Calculated properties

H-saturated Si₀.₅Ge₀.₅(100)-(2×1) with one H per dimerized surface atom, band of the bend of SiH bonded to Ge and two Si (mixed with the bend of SiH bonded to two Ge and Si; 2 modes per cell), simulation cell of 1.2 nm² / r²SCAN+rVV10 (remark: one random arrangement of the alloy) / lowest harmonic frequency in the band: 610 cm⁻¹ / harmonic wavenumber of the highest mode in the band: 626 cm⁻¹
In-Zn-O in the amorphous phase (In:Zn at. ratio 1:2), O atom (neighbours Zn at 1.91 Å (which has 4 O), Zn at 1.98 Å (5 O), In at 2.07 Å (6 O), Zn at 2.12 Å (5 O)), non-defective cell, melt-quench realization 2 / HSE06 ΔSCF on r²SCAN geometries (remark: not checked against measurements; a learned potential made the glass) / O 1s XPS binding energy shift vs. the mean over O atoms in the defect-free film: -0.25 eV
bare germanium (001) wafer surface, 2×1 reconstructed, reaction SiH2Cl2(g) → SiHCl2* + H* (dissociative adsorption; SiHCl2 goes to the P atom and H to the Ge atom) at the two atoms of one dimer (bare Ge and bare P), surface supercell of 2.56 nm² / r²SCAN+rVV10 / transition-state interatomic distance of the Si–P bond made in the reaction: 2.57 Å / transition-state interatomic distance of the H–Ge bond made in the reaction: 1.78 Å / TS bond length of the Si–H bond that is cleaved: 1.63 Å / lower bound on the imaginary mode frequency at the first-order saddle point: 48 cm⁻¹
gas-phase reaction Ru(C2H5)Cp(CO)2 + cyclo[NHSiH2NHSiH2] → Ru(NHSiH2NHSiH2CH2CH3)Cp(CO)2, second reactant: a molecular model of a silazane ring of two Si; surface modeled: silicon nitride / transition-state theory with Eckart tunneling on ωB97M-V//ωB97X-D3(BJ) (remark: not checked against measurements; a structure keeps a stray imaginary mode) / log₁₀[k∞(100 °C)/(cm³ molec⁻¹ s⁻¹)]: -46.1 / log₁₀[k∞(200 °C)/(cm³ molec⁻¹ s⁻¹)]: -39.7 / log₁₀[k∞(300 °C)/(cm³ molec⁻¹ s⁻¹)]: -35.6 / log₁₀[k∞(400 °C)/(cm³ molec⁻¹ s⁻¹)]: -32.6
amorphous SiOC (9 at.% C, no H, modeled as Si₄₂C₁₀O₆₄), one He atom, at the minimum-energy site of one simulation cell, centre 2.94 Å from the closest atom of the guest-free glass, closest contact He···O = 2.94 Å / r²SCAN on r²SCAN+rVV10 geometries (remark: not checked against measurements; the glass is a bond-switching model) / E_sol (vs. free gas, < 0 if bound): 0.00 eV
decomposition of surface-bound CH₂NH to surface-bound CHNH and hydrogen adatom on Pt(111) / harmonic transition-state theory on optB88-vdW//rev-vdW-DF2 (remark: the same calculation in rev-vdW-DF2 missed its lab check on barriers) / 200 °C forward rate constant, log10(k/s⁻¹): 7.3 / 300 °C forward rate constant, log10(k/s⁻¹): 8.4 / 400 °C forward rate constant, log10(k/s⁻¹): 9.3 / log10 of the site-normalized backward rate constant in s⁻¹ at unit coverages, 300 °C: 5.0 / log10 γ at 300 °C, γ = reaction probability per gas-surface collision: 0.0
tetragonal (P42/nmc) HfO₂ doped with La on 6.25% of the cation sites, with compensating vacancies on 1.56% and uncompensated vacancies on 1.56% of the O sites, 0 GPa, Hf₃₀La₂O₆₂ quasirandom supercell, single configuration / r²SCAN+rVV10 (remark: the tetragonal cell is distorted, and is tetragonal only on average) / mass per unit volume: 10.228 g cm⁻³ / effective frequency of the polar phonons: 230 cm⁻¹
In-Zn-O in the amorphous phase (In:Zn at. ratio 1:1), O atom (neighbours Zn at 1.92 Å (which has 4 O), Zn at 1.95 Å (4 O), Zn at 1.97 Å (3 O), In at 2.28 Å (6 O); 3.37 Å from the defect) at an O vacancy (charge +1; the missing O was bonded to 1 In and 2 Zn; nearest metals Zn at 1.7 Å, Zn at 2.0 Å, In at 2.4 Å, In at 3.4 Å and Zn at 3.6 Å) / HSE06 on r²SCAN geometries (remark: not checked against measurements; a learned potential made the glass; the structure isn't a minimum in HSE06; it may ionize in a larger cell; this form is never the stable one in HSE06) / isotropic ¹⁷O hyperfine constant a_iso: -41.2 MHz / principal ¹⁷O hyperfine coupling constant of smallest magnitude: -32.0 MHz / principal ¹⁷O HFCC (middle in magnitude): -32.2 MHz / largest-magnitude principal value of the ¹⁷O hyperfine tensor: -59.4 MHz